Computed values

When Au7PdCu (P-31m) is calculated with EAM (force field), the bulk modulus is 167 GPa.
We ran DFT (PBEsol) on WTiZr2N4 (C2/m) (ε_biax = -1% in the (100) plane) and found that its mean atomic volume is 11 A^3/atom.
When Zn4Au5Pd (Cmmm) is calculated with hybrid DFT (HSE06), the DOS within ~0.2 eV of EF is 0.242 states/eV per atom.
When ordered NbSn1.5Ge0.5 (Fdd2) (+2.4% strain applied along the [001] axis) is calculated with hybrid DFT (HSE06), the theoretical bandgap is 0.0 eV.
When UGeS (I4/mmm) is calculated with hybrid DFT (HSE06) (remark: doubtful), the C44 is 66.98 GPa, the ν (Hill average) is 0.230, the polycrystalline longitudinal elastic wave velocity vl is 4.719 km/s, the polycrystalline transverse sound velocity is 2.796 km/s and the Debye temperature derived from elastic moduli is 336.9 K.
We ran r2SCAN+D3(BJ) on CBr2Se4 (Pna21) (-0.75% strain applied along the [010] axis) (remark: doubtful: it relaxed to a cell whose proportions differ from the given one's by over 8%) and found that its theoretical bandgap is 1.6 eV.
When Bi2Ca2Sr2Se (I4/mmm) (P = 4 GPa) is calculated with ωB97X, the energy at which optical absorption first reaches 10 per micrometre is 4.911 eV, the power reflection coefficient at 589 nm is 17.13 %, the n(589 nm) is 2.413, the extinction coefficient at 589 nm is 0.000, the n(193 nm) is 2.944 and the extinction coefficient at 193 nm is 1.967.
When Zn2CdCaO4 (P3m1) is calculated with PBEsol+D3(BJ) (remark: doubtful: it includes the strain energy of another functional's geometry), the formation energy per atom is -1.6 eV/atom.